Relaxed structures from a DFT study of Ag on Al's site in GaAl7N8 (Cm)

They can include metastable forms and reference structures, such as a clean host or a free molecule. Learned potentials proposed many of the starting structures, and made any amorphous part.

A periodic cell (AgAl27Ga4N32, charge -2), relaxed in r2SCAN with forces of up to 0.18 eV/Å left:
64
Lattice="-5.0094 -6.2314 -5.3961 5.0094 -6.2314 5.3961 -5.0098 -6.2314 5.3975" pbc="T T T"
Ga -5.004 -6.241 -5.383
Al -5.051 -7.812 -2.695
N -4.384 -9.353 -1.833
Al -2.477 -9.351 -1.807
N -4.894 -6.241 -1.781
Ag -2.654 -6.249 -1.825
Al -2.474 -3.132 -1.808
N -1.902 -9.355 0.008
Al 0.003 -9.355 0.007
N -6.966 -9.327 -0.023
Ga -5.021 -9.348 0.004
N -1.899 -3.13 0.006
Al 0.006 -3.131 0.011
N -1.851 -6.242 0.285
Al -7.497 -10.9 0.912
N -4.38 -10.947 0.894
Al -2.508 -10.906 0.892
N 0.614 -10.88 0.926
N 0.621 -7.855 0.944
N -4.406 -7.767 0.948
Al -2.498 -7.799 0.933
Al -2.494 -4.685 0.934
N 0.624 -4.631 0.946
N 0.612 -1.601 0.928
N -6.779 -14.277 2.556
N -6.78 -10.674 2.558
N -1.948 -14.08 2.668
Al -4.98 -14.036 2.695
Al -4.979 -10.91 2.699
N -1.945 -10.868 2.667
Al -0.04 -10.903 2.7
Al -5.02 -7.802 2.725
N -1.901 -7.822 2.747
Al -0.008 -7.809 2.709
N -1.896 -4.664 2.746
Al -0.004 -4.678 2.711
N -4.403 -15.605 3.62
Al -2.523 -15.588 3.599
N -4.334 -12.475 3.563
Al -2.376 -12.473 3.605
Al -2.526 -9.364 3.598
N 0.628 -9.362 3.559
N -4.404 -9.339 3.622
N -4.379 -6.24 3.57
Al -2.482 -6.242 3.6
N 0.584 -6.245 3.599
Al 2.489 -6.24 3.607
Ga -5.002 -12.472 5.401
Al -0.046 -12.471 5.432
N -1.954 -9.386 5.371
Ga -0.011 -9.364 5.396
N -1.904 -6.243 5.399
Al -0.001 -6.242 5.403
N 3.063 -6.241 5.401
N -1.957 -12.472 5.474
Al -2.513 -14.036 6.333
Al -2.51 -10.907 6.336
N 0.607 -10.944 6.341
Al -2.49 -7.817 6.308
N 0.633 -7.768 6.288
Al 2.505 -7.811 6.287
N -1.904 -13.995 8.126
N -1.9 -10.95 8.129
Al -0.008 -10.912 8.117

A periodic cell (AgAl27Ga4N32, atomic moments summing to 1.5 μB), relaxed in r2SCAN with forces of up to 0.13 eV/Å left:
64
Lattice="-5.0094 -6.2314 -5.3961 5.0094 -6.2314 5.3961 -5.0098 -6.2314 5.3975" pbc="T T T"
Al -5.037 -7.816 -2.71
Al -2.49 -9.368 -1.794
N -4.379 -9.338 -1.838
N -4.666 -6.231 -1.772
Ag -2.502 -6.229 -1.779
N -6.962 -9.319 -0.021
Ga -5.015 -9.342 -0.002
N -1.899 -9.339 0.004
Ga 0.006 -6.23 0.022
N -1.899 -3.121 0.004
N -1.907 -6.23 0.273
Al -7.515 -10.89 0.852
N -4.374 -10.935 0.895
Al -2.494 -10.904 0.888
N 0.611 -10.873 0.919
N -4.403 -7.765 0.939
N 0.62 -7.828 0.932
N 0.619 -4.632 0.933
N 0.611 -1.588 0.919
Al -2.512 -7.819 0.961
Al -2.513 -4.641 0.961
N -6.818 -14.204 2.554
N -6.817 -10.718 2.553
Al -4.961 -14.03 2.677
N -1.924 -14.026 2.687
Al -4.96 -10.891 2.677
N -1.922 -10.897 2.687
Al -0.026 -10.877 2.686
Al -5.008 -7.787 2.715
N -1.893 -7.814 2.742
Al 0.002 -7.793 2.706
Al 0.002 -4.668 2.707
N -1.892 -4.645 2.742
N -4.411 -15.581 3.605
Al -2.517 -15.565 3.598
N -4.398 -12.461 3.563
Al -2.482 -12.462 3.604
Al -2.516 -9.358 3.597
N 0.631 -9.353 3.558
N -4.409 -9.341 3.605
Al 2.52 -9.324 3.601
N -4.375 -6.23 3.561
Al -2.48 -6.23 3.591
N 0.591 -6.231 3.591
Al 2.491 -6.23 3.598
Al -5.003 -15.569 5.401
N -1.93 -12.461 5.421
Al -5.003 -9.354 5.4
N -1.952 -9.372 5.375
Ga -0.005 -9.351 5.393
Ga -5.01 -6.23 5.392
N -1.898 -6.23 5.391
Al 0.009 -6.23 5.391
N 3.063 -6.231 5.389
Al -0.028 -12.462 5.454
Al -2.507 -7.801 6.247
Al -2.505 -14.019 6.313
Al -2.505 -10.904 6.314
N 0.606 -10.928 6.335
N 0.634 -7.757 6.291
Al 2.514 -7.788 6.284
N -1.895 -13.998 8.105
N -1.894 -10.924 8.105
Al 0.002 -10.904 8.111

A periodic cell (AgAl27Ga4N32, charge +2), relaxed in r2SCAN:
64
Lattice="-5.0094 -6.2314 -5.3961 5.0094 -6.2314 5.3961 -5.0098 -6.2314 5.3975" pbc="T T T"
Al -5.027 -7.823 -2.714
Al -2.51 -9.368 -1.77
N -4.387 -9.332 -1.831
N -4.571 -6.223 -1.74
Ag -2.462 -6.22 -1.74
N -6.969 -9.318 -0.006
Ga -5.018 -9.337 0.003
N -1.906 -9.328 0.01
Al -0.002 -9.333 0.006
Ga 0.022 -6.223 0.025
N -1.905 -3.116 0.009
Al -0.001 -3.112 0.004
N -1.949 -6.223 0.257
Al -7.534 -10.897 0.825
N -4.377 -10.926 0.901
Al -2.489 -10.903 0.891
N 0.606 -10.867 0.921
N -4.415 -7.763 0.945
N 0.601 -7.814 0.932
N 0.6 -4.631 0.931
N 0.605 -1.578 0.921
Al -2.539 -7.845 0.985
Al -2.539 -4.6 0.983
N -6.842 -14.14 2.565
N -6.842 -10.767 2.566
Al -4.941 -14.02 2.67
N -1.911 -14.005 2.701
Al -4.94 -10.887 2.671
N -1.911 -10.9 2.701
Al -0.018 -10.853 2.682
Al -5.01 -7.778 2.723
N -1.899 -7.802 2.742
Al -0.004 -7.778 2.716
Al -0.004 -4.665 2.716
N -1.899 -4.641 2.741
N -4.42 -15.563 3.605
Al -2.515 -15.555 3.601
N -4.416 -12.454 3.568
Al -2.496 -12.452 3.612
Al -2.515 -9.351 3.602
N -4.421 -9.343 3.604
N 0.623 -9.343 3.565
Al 2.499 -9.306 3.625
N -4.385 -6.221 3.564
Al -2.491 -6.221 3.594
N 0.588 -6.222 3.593
Al 2.478 -6.221 3.607
N -1.93 -12.453 5.417
N -1.959 -9.355 5.39
Ga -0.007 -9.341 5.399
N -1.897 -6.221 5.387
Al 0.01 -6.222 5.389
N 3.057 -6.223 5.389
Ga 5 -6.222 5.388
Al -0.035 -12.454 5.49
Al -2.525 -7.777 6.221
Al -2.512 -14.01 6.313
Al -2.512 -10.895 6.312
N 0.595 -10.915 6.341
Al 2.52 -7.774 6.288
N 0.631 -7.749 6.296
N -1.9 -14.002 8.101
N -1.9 -10.903 8.1
Al 0 -10.896 8.12

A periodic cell (AgAl27Ga4N32, charge -4), relaxed in r2SCAN with forces of up to 0.11 eV/Å left:
64
Lattice="-5.0094 -6.2314 -5.3961 5.0094 -6.2314 5.3961 -5.0098 -6.2314 5.3975" pbc="T T T"
Al -5.102 -7.853 -2.676
Ag -2.59 -6.008 -1.958
Al -2.503 -3.279 -1.85
N -4.413 -9.367 -1.805
Al -2.506 -9.333 -1.78
N -7.043 -9.333 -0.082
N -1.903 -9.335 0.005
N -1.891 -3.15 -0.018
Al 0.013 -3.132 0.015
Ga -5.107 -9.411 0.097
N -1.865 -6.277 0.204
N -4.263 -10.998 0.84
Al -2.417 -10.91 0.898
N 0.555 -10.871 0.862
N 0.596 -7.853 0.936
Al -2.514 -7.806 0.936
Al -2.511 -4.717 0.868
N -4.418 -7.796 0.964
N 0.596 -4.635 0.961
N 0.6 -1.609 0.958
Al -7.53 -10.94 1.058
N -6.376 -10.205 2.285
N -6.793 -14.222 2.627
N -1.994 -14.147 2.608
Al -4.972 -14.018 2.701
Al -4.776 -10.867 2.672
N -1.905 -10.841 2.671
Al -5.104 -7.93 2.722
N -1.897 -7.796 2.735
Al -0.015 -7.789 2.702
N -1.934 -4.695 2.706
Al -0.041 -4.673 2.721
Al 0.188 -10.993 2.75
N -4.411 -6.29 3.546
N -4.438 -15.615 3.589
Al -2.566 -15.615 3.563
N -4.269 -12.476 3.56
Al -2.203 -12.49 3.617
Al -2.437 -9.35 3.628
N 0.575 -9.304 3.58
Al -2.516 -6.251 3.604
N 0.56 -6.224 3.596
Al 2.462 -6.225 3.624
N -0.18 -12.562 3.679
N -4.287 -9.324 3.699
Al -5.017 -15.577 5.384
Ga -4.992 -12.476 5.373
N -1.952 -9.367 5.436
Ga -0.02 -9.369 5.406
Ga -5 -6.258 5.396
N 3.079 -6.262 5.399
N -1.903 -6.234 5.398
Al -0.001 -6.241 5.399
Al -0.1 -12.512 5.48
N -2.008 -12.474 5.563
Al 2.489 -7.833 6.247
N 0.588 -10.968 6.343
N 0.617 -7.771 6.288
Al -2.535 -14.071 6.364
Al -2.537 -10.902 6.366
Al -2.503 -7.767 6.369
Al -0.032 -10.939 8.122
N -1.979 -13.965 8.169
N -1.926 -10.922 8.155

A periodic cell (AgAl27Ga4N32, charge -1, atomic moments summing to 0.8 μB), relaxed in r2SCAN:
64
Lattice="-5.0094 -6.2314 -5.3961 5.0094 -6.2314 5.3961 -5.0098 -6.2314 5.3975" pbc="T T T"
Al -5.025 -7.812 -2.701
Al -2.476 -9.363 -1.813
N -4.378 -9.347 -1.837
N -4.694 -6.228 -1.77
Ag -2.533 -6.228 -1.791
Al -2.476 -3.097 -1.813
Ga -10.011 -12.462 0.002
Al -5.006 -12.461 0.002
N -6.963 -9.313 -0.034
Ga -5.019 -9.345 -0.003
N -1.897 -9.347 0.004
Ga -0.001 -6.231 0.012
N -1.896 -3.114 0.003
N -1.901 -6.231 0.285
Al -7.5 -10.88 0.883
N -4.371 -10.936 0.896
Al -2.494 -10.903 0.89
N 0.615 -10.871 0.921
N -4.406 -7.765 0.939
Al -2.51 -7.817 0.946
N 0.621 -7.829 0.933
Al -2.51 -4.644 0.946
N 0.62 -4.631 0.933
N 0.615 -1.589 0.922
N -6.808 -14.261 2.549
N -6.81 -10.663 2.548
Al -4.996 -14.041 2.678
N -1.919 -14.028 2.683
Al -4.996 -10.882 2.678
N -1.918 -10.895 2.682
Al -0.015 -10.878 2.695
Al -5.015 -7.789 2.717
N -1.893 -7.813 2.737
Al 0.001 -7.792 2.706
Al 0.001 -4.668 2.706
N -1.893 -4.647 2.737
N -4.401 -15.587 3.608
Al -2.514 -15.564 3.592
N -4.397 -12.462 3.554
Al -2.48 -12.461 3.6
Al -2.514 -9.359 3.592
N -4.401 -9.337 3.608
N 0.632 -9.344 3.56
N -4.374 -6.23 3.561
Al -2.479 -6.23 3.594
N 0.586 -6.23 3.596
Al 2.49 -6.23 3.6
Al -5 -15.572 5.399
N -1.936 -12.462 5.424
Al -0.031 -12.462 5.447
Al -4.999 -9.351 5.399
N -1.953 -9.379 5.363
Ga -0.009 -9.347 5.394
N -1.901 -6.23 5.395
N 3.067 -6.23 5.392
Al -2.502 -14.021 6.319
Al -2.502 -10.902 6.32
N 0.604 -10.928 6.335
Al -2.49 -7.812 6.28
N 0.638 -7.756 6.292
Al 2.515 -7.788 6.286
N -1.898 -13.978 8.111
N -1.898 -10.945 8.111
Al -0.006 -10.903 8.113

A periodic cell (AgAl27Ga4N32, charge +1, atomic moments summing to 2.3 μB), relaxed in r2SCAN with forces of up to 0.13 eV/Å left:
64
Lattice="-5.0094 -6.2314 -5.3961 5.0094 -6.2314 5.3961 -5.0098 -6.2314 5.3975" pbc="T T T"
Al -5.048 -7.832 -2.719
Al -2.503 -9.403 -1.778
N -4.385 -9.343 -1.836
N -4.656 -6.23 -1.796
Ag -2.517 -6.23 -1.812
N -6.911 -12.461 0.009
N -6.96 -9.327 -0.012
Ga -5.016 -9.343 -0.001
N -1.9 -9.347 0.006
N -1.899 -3.113 0.006
N -1.874 -6.23 0.22
Al -7.527 -10.892 0.849
N -4.386 -10.932 0.905
Al -2.5 -10.908 0.894
N 0.61 -10.875 0.922
N -4.398 -7.759 0.927
N 0.62 -7.831 0.932
N 0.62 -4.63 0.932
N 0.61 -1.586 0.922
Al -2.517 -7.839 0.951
Al -2.517 -4.621 0.951
N -6.826 -14.212 2.592
N -6.826 -10.711 2.592
Al -4.94 -14.039 2.689
N -1.927 -14.03 2.693
Al -4.94 -10.884 2.689
N -1.927 -10.893 2.693
Al -0.039 -10.86 2.678
Al -5.002 -7.781 2.712
N -1.89 -7.796 2.724
Al 0.006 -7.786 2.708
N -1.891 -4.663 2.724
Al 0.005 -4.675 2.708
N -4.406 -15.589 3.605
Al -2.513 -15.577 3.598
N -4.402 -12.462 3.56
Al -2.486 -12.462 3.597
N -4.406 -9.334 3.605
Al -2.513 -9.345 3.598
N 0.625 -9.348 3.56
Al 2.506 -9.289 3.618
N -4.376 -6.23 3.565
Al -2.485 -6.23 3.599
N 0.594 -6.23 3.597
Al 2.492 -6.23 3.598
Al -5.001 -15.576 5.399
Ga -4.949 -12.462 5.418
N -1.929 -12.461 5.411
N -1.951 -9.364 5.384
Al -5.001 -9.348 5.399
Ga -0.006 -9.349 5.395
Al 0.007 -6.23 5.396
N 3.056 -6.23 5.392
Ga 5.003 -6.231 5.392
Al -0.036 -12.461 5.453
Al -2.518 -7.8 6.245
Al -2.503 -14.02 6.31
Al -2.503 -10.903 6.31
N 0.611 -10.933 6.324
N 0.623 -7.76 6.301
Al 2.509 -7.784 6.291
N -1.89 -13.997 8.098
N -1.89 -10.926 8.098
Al 0.007 -10.911 8.109

A periodic cell (AgAl27Ga4N32, charge -2), relaxed in r2SCAN with forces of up to 0.12 eV/Å left:
64
Lattice="-5.0094 -6.2314 -5.3961 5.0094 -6.2314 5.3961 -5.0098 -6.2314 5.3975" pbc="T T T"
Al -5.006 -7.782 -2.702
N -4.371 -9.346 -1.872
Al -2.495 -9.336 -1.821
N -4.422 -6.229 -1.787
Al -2.502 -6.219 -1.783
Al -2.475 -3.121 -1.775
N -6.863 -9.114 -0.147
Ga -5.008 -9.351 -0.007
N -1.95 -9.306 -0.038
Al -0.035 -9.332 -0.011
N -1.961 -6.251 0.04
Al -5.006 -6.235 0.015
Ga -0.015 -6.235 -0.005
N -1.899 -3.09 0.045
Al 0.001 -3.109 0.001
N -4.352 -10.936 0.924
Al -2.414 -10.897 0.906
N 0.173 -10.869 0.92
Al -2.518 -7.801 0.904
N 0.618 -7.821 0.915
N -4.39 -7.749 0.936
Al -2.494 -4.667 0.901
N 0.606 -4.642 0.916
N 0.622 -1.586 0.917
Ag -7.609 -10.943 0.951
N -6.903 -14.009 2.7
Al -5.005 -14.012 2.7
N -1.886 -13.992 2.669
Al -4.974 -10.906 2.722
Al -0.041 -10.901 2.719
Al -5.004 -7.79 2.702
N -1.889 -7.824 2.664
Al 0.002 -7.798 2.693
N -1.898 -4.669 2.694
Al -0.002 -4.67 2.697
N -1.946 -10.899 2.76
N -6.772 -10.906 3.027
N -4.417 -15.573 3.59
Al -2.5 -15.556 3.579
N -4.359 -12.489 3.575
Al -2.482 -12.472 3.622
N -4.392 -9.317 3.612
Al -2.508 -9.335 3.617
N 0.624 -9.346 3.571
Al -2.47 -6.254 3.584
N -4.378 -6.232 3.551
N 0.613 -6.228 3.557
Al 2.496 -6.235 3.574
N -1.772 -6.487 5.237
N -1.896 -12.43 5.423
N -1.954 -9.379 5.418
Ga -0.01 -9.341 5.407
N 3.012 -6.258 5.359
Al 0.03 -6.24 5.387
Ga 4.983 -6.242 5.383
Al -2.491 -14.017 6.291
Al -2.509 -10.909 6.31
N 0.622 -10.935 6.324
Al -2.486 -7.78 6.287
N 0.63 -7.771 6.334
Al 2.504 -7.778 6.301
N -1.893 -14.019 8.099
N -1.888 -10.906 8.098
Al 0.013 -10.905 8.104

A periodic cell (AgAl27Ga4N32, atomic moments summing to 1.5 μB), relaxed in r2SCAN with forces of up to 0.15 eV/Å left:
64
Lattice="-5.0094 -6.2314 -5.3961 5.0094 -6.2314 5.3961 -5.0098 -6.2314 5.3975" pbc="T T T"
Al -5.005 -7.783 -2.697
N -4.374 -9.347 -1.859
Al -2.487 -9.346 -1.818
N -4.419 -6.234 -1.787
Al -2.514 -6.245 -1.75
N -6.901 -9.163 -0.141
Ga -4.984 -9.339 -0.02
N -1.926 -9.349 -0.014
N -1.955 -6.254 0.044
Al -5.001 -6.231 0.013
Ga -0.009 -6.23 0.003
Al 0.003 -3.112 0.006
N -1.897 -3.082 0.053
N -4.424 -10.936 0.932
Al -2.506 -10.902 0.909
N 0.384 -10.874 0.922
N -4.395 -7.76 0.927
Al -2.509 -7.809 0.905
N 0.616 -7.824 0.919
Al -2.494 -4.666 0.899
N 0.612 -4.641 0.918
N 0.617 -1.58 0.92
Ag -7.471 -10.931 0.962
N -6.909 -14.006 2.701
Al -5.009 -14.004 2.7
N -1.889 -14.001 2.688
Al -4.988 -10.903 2.749
N -1.916 -10.899 2.713
Al -0.018 -10.901 2.746
Al -5.009 -7.796 2.701
N -1.891 -7.821 2.672
Al 0.002 -7.796 2.697
N -1.897 -4.671 2.692
Al 0.002 -4.672 2.694
N -6.836 -10.899 3.002
Al -2.525 -15.567 3.53
Al -2.494 -6.253 3.532
N -4.388 -6.231 3.546
N -4.425 -15.575 3.584
N -4.366 -12.475 3.575
Al -2.481 -12.465 3.607
N -4.398 -9.328 3.61
Al -2.507 -9.341 3.602
N 0.623 -9.341 3.571
N 0.61 -6.229 3.571
Al 2.502 -6.225 3.578
Al 2.518 -9.324 3.657
N -1.829 -6.428 5.242
Al -5.032 -15.545 5.373
N -1.895 -12.447 5.407
N -1.949 -9.367 5.4
Ga -0.002 -9.345 5.406
Al 0.038 -6.246 5.373
N 3.029 -6.23 5.382
Al -2.512 -13.989 6.317
Al -2.509 -10.909 6.306
N 0.622 -10.934 6.318
Al -2.507 -7.812 6.304
N 0.617 -7.759 6.324
Al 2.503 -7.774 6.313
N -1.898 -14.021 8.104
N -1.893 -10.906 8.092
Al 0.001 -10.906 8.09
Ga -0.027 -12.492 10.764

A periodic cell (AgAl27Ga4N32, charge +2), relaxed in r2SCAN with forces of up to 0.12 eV/Å left:
64
Lattice="-5.0094 -6.2314 -5.3961 5.0094 -6.2314 5.3961 -5.0098 -6.2314 5.3975" pbc="T T T"
Al -5.013 -7.785 -2.705
N -4.374 -9.346 -1.869
Al -2.48 -9.355 -1.83
N -4.435 -6.239 -1.792
Al -2.549 -6.279 -1.746
N -6.913 -9.217 -0.149
N -1.913 -9.357 -0.017
Ga -4.964 -9.332 -0.048
Al -5.007 -6.232 0.006
N -1.956 -6.248 0.022
Ga -0.009 -6.227 -0.003
N -1.903 -3.093 0.033
Al -0.002 -3.115 0
N -4.452 -10.934 0.916
Al -2.521 -10.9 0.901
N -4.402 -7.767 0.915
Al -2.505 -7.809 0.894
N 0.609 -7.823 0.91
Al -2.505 -4.668 0.885
N 0.609 -4.641 0.903
N 0.606 -1.578 0.912
Ag -7.437 -10.939 0.958
N 0.487 -10.873 0.956
N -6.917 -14.001 2.689
Al -5.017 -14.007 2.688
N -1.902 -14.007 2.683
Al -4.977 -10.898 2.73
N -1.922 -10.901 2.695
Al -5.016 -7.794 2.693
N -1.899 -7.812 2.67
Al -0.002 -7.793 2.688
N -1.897 -4.671 2.672
Al 0.004 -4.671 2.675
Al -0.028 -10.899 2.776
N -6.9 -10.894 2.953
Al -2.541 -15.58 3.491
N -4.398 -6.227 3.539
Al -2.513 -6.24 3.489
N -4.43 -15.576 3.574
N -4.393 -12.464 3.557
Al -2.495 -12.467 3.593
N -4.42 -9.337 3.596
Al -2.516 -9.339 3.585
N 0.608 -9.334 3.568
N 0.612 -6.228 3.558
Al 2.509 -6.218 3.562
Al 2.485 -9.286 3.664
N -1.846 -6.381 5.228
Al 0.063 -6.247 5.341
Al -5.022 -15.533 5.357
N -1.903 -12.461 5.388
N -1.952 -9.355 5.38
Ga -0.005 -9.348 5.402
Ga -5.032 -6.27 5.354
N 3.041 -6.219 5.379
Al -2.529 -13.988 6.322
Al -2.52 -10.91 6.302
N 0.613 -10.936 6.307
Al -2.527 -7.821 6.31
N 0.61 -7.752 6.308
Al 2.506 -7.778 6.297
N -1.903 -14.025 8.092
N -1.898 -10.906 8.076
Al -0.009 -10.904 8.075

A periodic cell (AgAl27Ga4N32, charge +4), relaxed in r2SCAN with forces of up to 0.66 eV/Å left:
64
Lattice="-5.0094 -6.2314 -5.3961 5.0094 -6.2314 5.3961 -5.0098 -6.2314 5.3975" pbc="T T T"
Al -5.017 -7.788 -2.75
N -4.399 -9.342 -1.918
Al -2.487 -9.332 -1.932
N -4.473 -6.213 -1.828
Al -2.632 -6.407 -1.712
N -2.042 -9.263 -0.098
Al -0.124 -9.263 -0.072
Ga -4.498 -9.366 -0.049
N -1.971 -6.227 -0.019
N -1.898 -3.095 0.023
Ag -7.88 -10.957 0.407
N -4.267 -10.978 0.849
Al -2.272 -10.905 0.832
Al -2.523 -4.677 0.844
N 0.093 -10.815 0.891
N 0.59 -7.815 0.87
N -4.429 -7.749 0.902
Al -2.513 -7.746 0.909
N 0.606 -4.637 0.879
N 0.614 -1.57 0.888
N -6.668 -10.408 1.913
N -6.923 -13.965 2.646
Al -5.036 -13.972 2.645
N -1.887 -7.802 2.638
N -1.903 -4.684 2.642
Al -0.005 -4.681 2.65
N -1.893 -14.037 2.704
Al -4.268 -10.888 2.673
N -2.082 -10.904 2.746
Al -0.124 -10.884 2.726
Al -5.004 -7.79 2.685
Al -0.027 -7.78 2.672
N -6.87 -10.919 2.94
Al -2.651 -15.605 3.236
N -4.371 -12.488 3.549
N 0.589 -9.35 3.54
Al -2.483 -6.258 3.51
N -4.381 -6.227 3.519
N 0.611 -6.229 3.52
N -4.456 -15.563 3.565
Al -2.481 -12.542 3.643
N -4.382 -9.304 3.586
Al -2.479 -9.251 3.634
Al 2.48 -6.154 3.581
Al 2.387 -9.068 3.77
N -1.777 -6.381 5.227
Ga -5.045 -12.416 5.345
Al 0.071 -6.25 5.336
N 3.025 -6.274 5.341
N -1.904 -12.464 5.408
Al -0.014 -12.45 5.397
Al -4.993 -9.336 5.373
N -1.948 -9.333 5.398
Ga -0.025 -9.343 5.418
Al -2.507 -7.761 6.248
Al -2.52 -10.859 6.27
N 0.611 -10.936 6.295
N 0.634 -7.768 6.303
Al 2.498 -7.759 6.298
Al -2.646 -13.725 6.472
N -1.899 -10.894 8.049
N -1.904 -13.981 8.11
Al -0.021 -10.929 8.059
Ga -0.061 -12.519 10.721

A periodic cell (AgAl27Ga4N32, charge +4, atomic moments summing to 1.4 μB), relaxed in r2SCAN with forces of up to 0.59 eV/Å left:
64
Lattice="-5.0094 -6.2314 -5.3961 5.0094 -6.2314 5.3961 -5.0098 -6.2314 5.3975" pbc="T T T"
Al -5.029 -7.79 -2.755
N -2.2 -4.658 -2.278
N -4.392 -9.344 -1.917
Al -2.468 -9.349 -1.91
N -4.494 -6.24 -1.817
Al -2.652 -6.431 -1.691
Ga -4.575 -9.361 -0.065
N -1.967 -9.301 -0.076
Al -0.075 -9.288 -0.077
N -1.968 -6.256 0.002
N -1.916 -3.091 0.017
Ag -7.553 -10.588 0.362
N -4.229 -10.969 0.79
Al -2.342 -10.918 0.829
Al -2.525 -4.683 0.836
N 0.356 -10.844 0.868
N -4.433 -7.766 0.891
Al -2.503 -7.78 0.915
N 0.598 -7.824 0.871
N 0.593 -4.644 0.873
N 0.604 -1.581 0.884
N -6.435 -10.682 2.216
Al -5.039 -13.969 2.642
Al -4.489 -10.898 2.606
N -1.907 -4.677 2.644
Al -0.007 -4.684 2.644
N -6.926 -13.983 2.661
N -1.904 -14.025 2.685
N -1.989 -10.902 2.699
Al -0.06 -10.891 2.711
Al -5.022 -7.808 2.68
N -1.914 -7.785 2.66
Al -0.054 -7.772 2.672
Al -2.654 -15.587 3.206
N -4.452 -15.567 3.547
N -4.368 -12.473 3.528
N 0.521 -9.317 3.55
N -4.401 -6.24 3.499
Al -2.524 -6.24 3.51
N 0.604 -6.23 3.525
Al -2.477 -12.5 3.607
N -4.392 -9.331 3.568
Al -2.482 -9.291 3.603
Al 2.492 -6.17 3.586
Al 2.333 -9.114 3.749
Ga -5.041 -12.424 5.328
Ga -5.003 -6.269 5.325
N -1.836 -6.321 5.256
N 3.084 -6.253 5.341
Al 0.06 -6.239 5.328
Al -0.028 -12.45 5.393
N -1.916 -12.446 5.394
Al -5.008 -9.342 5.363
N -1.971 -9.311 5.389
Ga -0.05 -9.334 5.417
N 0.604 -10.931 6.286
Al -2.533 -10.846 6.26
Al -2.532 -7.754 6.271
N 0.626 -7.746 6.288
Al 2.51 -7.745 6.276
Al -2.64 -13.709 6.465
N -1.912 -10.908 8.04
Al -0.031 -10.935 8.049
N -1.924 -14.007 8.106

A periodic cell (AgAl27Ga4N32, charge -4), relaxed in r2SCAN with forces of up to 0.20 eV/Å left:
64
Lattice="-5.0094 -6.2314 -5.3961 5.0094 -6.2314 5.3961 -5.0098 -6.2314 5.3975" pbc="T T T"
Al -5.023 -7.783 -2.697
N -4.392 -9.346 -1.873
Al -2.517 -9.314 -1.862
Al -7.519 -9.355 -1.769
N -4.442 -6.213 -1.787
Al -2.516 -6.189 -1.848
Al -2.487 -3.112 -1.772
N -6.87 -9.167 -0.088
N -2.014 -9.222 -0.108
Ga -4.988 -9.378 0.002
Al -0.11 -9.296 -0.002
N -2.001 -6.219 0.005
Ga -0.055 -6.241 0.007
N -1.904 -3.118 0.036
Al -0.015 -3.116 -0.003
Ga -9.555 -12.313 0.091
Ag -7.526 -11.114 0.836
N -4.291 -10.928 0.933
Al -2.225 -10.896 0.908
Al -2.569 -7.775 0.868
N 0.589 -7.819 0.934
N -4.432 -7.742 0.916
Al -2.527 -4.659 0.905
N 0.584 -4.656 0.902
N 0.577 -1.658 0.947
N -0.261 -10.79 0.979
N -1.943 -7.831 2.604
N -6.898 -13.992 2.679
Al -5.006 -14.022 2.707
N -1.892 -14.006 2.725
Al -4.951 -10.902 2.704
Al -5.019 -7.79 2.695
N -1.901 -4.671 2.694
Al -0.002 -4.668 2.685
Al -0.113 -10.872 2.769
Al -0.055 -7.757 2.752
N -2.014 -10.904 2.876
N -6.774 -10.872 2.955
N -4.401 -6.24 3.483
N 0.707 -6.188 3.476
N -4.427 -15.582 3.62
N -4.393 -12.496 3.593
N -4.417 -9.31 3.612
Al -2.536 -9.308 3.644
N 0.611 -9.327 3.588
Al 2.568 -6.228 3.582
Al -2.518 -12.484 3.656
Al -2.468 -6.241 3.659
N -1.407 -6.823 5.026
Al -0.024 -12.451 5.415
Ga -0.074 -9.258 5.419
Al 0.274 -6.286 5.356
N 2.941 -6.287 5.355
N -1.925 -12.459 5.451
N -2.011 -9.387 5.452
Al -2.517 -14.04 6.317
Al -2.534 -10.916 6.316
N 0.593 -10.911 6.31
Al 2.578 -7.784 6.317
Al -2.496 -7.659 6.255
N 0.721 -7.817 6.408
N -1.896 -14.035 8.094
N -1.88 -10.884 8.085
Al 0.005 -10.903 8.098

A periodic cell (AgAl27Ga4N32, charge -1, atomic moments summing to 0.8 μB), relaxed in r2SCAN with forces of up to 0.15 eV/Å left:
64
Lattice="-5.0094 -6.2314 -5.3961 5.0094 -6.2314 5.3961 -5.0098 -6.2314 5.3975" pbc="T T T"
Al -4.998 -7.778 -2.704
N -4.375 -9.343 -1.863
Al -2.49 -9.341 -1.823
N -4.417 -6.225 -1.795
Al -2.504 -6.237 -1.77
Al -2.476 -3.112 -1.768
N -6.911 -9.127 -0.152
Ga -5.009 -9.346 -0.016
N -1.938 -9.326 -0.029
Al -0.032 -9.301 -0.025
N -1.958 -6.252 0.038
Al -5.001 -6.227 0.007
Ga -0.011 -6.222 -0.006
N -1.889 -3.087 0.04
Ag -7.545 -10.913 0.908
N -4.396 -10.935 0.923
Al -2.482 -10.889 0.903
N 0.316 -10.83 0.924
N -4.4 -7.753 0.923
Al -2.516 -7.802 0.902
N 0.614 -7.808 0.916
Al -2.488 -4.666 0.897
N 0.612 -4.634 0.915
N 0.631 -1.571 0.915
N -6.902 -14.012 2.697
Al -5.003 -14.005 2.692
N -1.879 -13.993 2.672
Al -4.99 -10.91 2.729
N -1.924 -10.897 2.722
Al -0.024 -10.887 2.734
Al -5.001 -7.789 2.7
N -1.891 -7.821 2.662
Al 0.002 -7.789 2.696
N -1.893 -4.668 2.692
Al 0.005 -4.669 2.694
N -6.814 -10.917 2.993
Al -2.515 -15.555 3.539
N -4.374 -6.226 3.549
N -4.421 -15.568 3.581
N -4.359 -12.48 3.57
Al -2.477 -12.465 3.607
N -4.395 -9.326 3.604
Al -2.504 -9.337 3.603
N 0.631 -9.335 3.569
Al -2.466 -6.254 3.572
N 0.624 -6.224 3.564
Al 2.509 -6.227 3.575
N -1.775 -6.469 5.246
N -1.892 -12.434 5.408
N -1.949 -9.381 5.402
Al -4.998 -9.333 5.397
Ga -0.003 -9.339 5.403
Al 0.035 -6.253 5.377
N 3.037 -6.228 5.374
Al -2.508 -13.987 6.303
Al -2.505 -10.908 6.305
N 0.628 -10.932 6.317
Al -2.478 -7.797 6.284
N 0.643 -7.768 6.327
Al 2.518 -7.773 6.3
N -1.891 -14.018 8.097
N -1.885 -10.904 8.091
Al 0.013 -10.902 8.092
Ga -0.011 -12.462 10.775
